Crystal, Space group, Theory, Result
tetragonal LaNi₂SnAs, "P4/nmm, #129", r2SCAN, "lightness in the CIE L*a*b* color space 74; a* 2; CIELAB b* (+ yellow, − blue) 4; C*_ab 5"
trigonal Ba₃Zn₂In₂Ge₄, "P3̄m1, #164", r2SCAN, "lightness in the CIE L*a*b* color space 73; a* 1; CIELAB b* (+ yellow, − blue) -1; C*_ab 2"
monoclinic Cs₃TmSc₂Te₆, "C2/m, #12", r2SCAN+rVV10, Sc–Te nearest-neighbor distance 2.97 Å; Tm–Te nearest-neighbor distance 3.04 Å; Cs–Te nearest-neighbor distance 3.72 Å
monoclinic Sr₂GaSbO₆, "P2₁/c, #14", r2SCAN, electron occupation of the 4s subshell per gallium atom 0.5; occupied Ga 4s band center relative to the valence band maximum -6.48 eV; electron occupation of the 4p subshell per gallium atom 0.8; occupied Ga 4p band center relative to the valence band maximum -4.02 eV; electron occupation of the 5s subshell per antimony atom 0.7; occupied Sb 5s band center relative to the valence band maximum -8.06 eV
tetragonal Sc₃Au₄Zn, "P4/mmm, #123", r2SCAN, mean Sc Bader volume 10.8 Å3; mean Au Bader volume 25.5 Å3; mean Zn Bader volume 13.0 Å3
Co4AlGe3, R3, r2SCAN, absolute value of the nuclear quadrupole coupling constant of germanium 35.7 MHz; highest Ge NQR frequency 5.92 MHz
NiAsTe4, P2/m, r2SCAN+rVV10, atomic volume 26.0 Å3/atom
monoclinic VWP₄, "Cm, #8", r2SCAN, incompressibility 170 GPa
rhombohedral La₆BiO₁₂, "R3̄, #148", r2SCAN, electron occupation of the 5d subshell per lanthanum atom 1.1; La 5d-band center vs. E_F (occupied states) -1.78 eV; electron occupation of the 4f subshell per lanthanum atom 0.2; La 4f-band center vs. E_F (occupied states) -0.92 eV; electron occupation of the 6s subshell per bismuth atom 1.0; Bi 6s-band center vs. E_F (occupied states) -8.05 eV
tetragonal Nb₂Ga₅, "P4/mbm, #127", r2SCAN, electron occupation of the 4d subshell per niobium atom 4.4; Nb 4d-band center vs. E_F (occupied states) -2.61 eV; electron occupation of the 4s subshell per gallium atom 1.0; Ga 4s-band center vs. E_F (occupied states) -6.86 eV; electron occupation of the 4p subshell per gallium atom 2.0; Ga 4p-band center vs. E_F (occupied states) -3.65 eV
monoclinic InGaSe₃, "C2/m, #12", HSE06, theoretical band-gap energy 1.42 eV
orthorhombic CaY₂Ge₄O₁₂, "Cmme, #67", r2SCAN, "electron DOS mass m_de 0.45 m₀; conduction band effective density of states N_c at 300 K 7.4e+18 cm^-3; energy distance from the lowest conduction band to the next 1.28 eV; hole effective mass 3.5 m₀; m*_DOS,h 6.1 m₀; effective density of states at the valence band edge at 300 K 3.7e+20 cm^-3"
tetragonal Y₃ScGa₁₂, "P4/mmm, #123", r2SCAN, reflectance at a wavelength of 450 nm 70 %; reflectance at a wavelength of 550 nm 72 %; reflectance at a wavelength of 633 nm 69 %; reflectance at a wavelength of 650 nm 69 %
orthorhombic MgMnInS₄, "Imma, #74", r2SCAN, density of states at the Fermi energy 0.17 per eV per atom
Fe14CoIr, Cmmm, r2SCAN, nearest-neighbour Fe–Fe distance 2.45 Å; Fe–Co nearest-neighbor distance 2.48 Å; Fe–Ir nearest-neighbor distance 2.50 Å
CsTlSnSe2, C2/m, r2SCAN+rVV10, effective mass of electrons 0.33 m₀